Calculated properties

formula  symmetry  system  method  computed bandgap energy [eV]
BaCa2Sn(001) surface  No. 63  9.0 Å film  HSE06 hybrid DFT  0.0
MgNi2Si2(100) surface  No. 139  11.4 Å film  DFT (PBEsol)  0.0